Calculated properties

* gold (Fm-3m), substitutional In (Au site) at the 1/2⟨110⟩ dislocation of 60° character, b = 1/2⟨110⟩, line direction ⟨110⟩, slip plane (111), defect spacing of 8.7 Å along the line: GGA-PBEsol shortest interatomic distance to In in the bulk crystal 2.89 Å, q_Löwdin(In), bulk -1.05 e